When the reaction O-H* + Ru(cymene)(chd) → O-Ru(cymene)(chd·H)* (Ru(cymene)(chd) = (1,3-cyclohexadiene)(p-cymene)ruthenium) at a full inhibitor layer of acetic acid (bound by AcOH + OH* → C2H3O2* + H2O; 3.4 per nm²) on amorphous SiO2 with 4.1 OH/nm² (surface cell area 1.45 nm², p = 10 Pa) is calculated with transition-state theory on rev-vdW-DF2//r2SCAN+rVV10 (remark: not checked against measurements; a spectator ligand has slipped on or left its metal; no saddle was found; one patch of a glass that a learned potential made; the product can fall back, so it assumes a further step that takes 1 s; the products lie above the transition state; the slab has a lower form; with estimated vibrations), the log10 of the net rate per site in s⁻¹, ignoring competing reactions (150 °C) is -32.6, the log10 of the net rate per site in s⁻¹, ignoring competing reactions (250 °C) is -29.5 and the log10 of the net rate per site in s⁻¹, ignoring competing reactions (350 °C) is -27.4.
We ran transition-state theory on ωB97M-V//r2SCAN+rVV10 on the reaction AsH3 → AsH2* + H* (with the H going to the surface's N, opening one of the surface's Si-N bonds) on a-Si3N4 slab terminated by NH2 (4.3 nm⁻²) and NH (4.3 nm⁻²) (surface cell area 1.16 nm², p = 10 Pa) (remark: r2SCAN+rVV10 missed its lab check on sticking probabilities; its edge-sharing tetrahedra may be unusually reactive; one patch of a glass that a learned potential made; the product can fall back, so it assumes a further step that takes 1 s; the slab has a lower form) and found that its log10 of the net rate per site in s⁻¹, ignoring competing reactions (150 °C) is -12.4, its log10 of the net rate per site in s⁻¹, ignoring competing reactions (250 °C) is -12.3, its log10 of the net rate per site in s⁻¹, ignoring competing reactions (350 °C) is -12.1 and its log10 of the net rate per site in s⁻¹, ignoring competing reactions (450 °C) is -12.0.